Simulation summary

wurtzite gallium arsenide (P6_3mc, #186), level: amset-hse06, length: 16, thickness: 5, oxide: 1, gates: 2, supply: 0.7, off: -8
functional: DEVSIM and ngspice, from AMSET on HSE06's bands
ring oscillator stage delay: 3.1 ps
energy dissipated per ring stage in one oscillation period: 3.37 fJ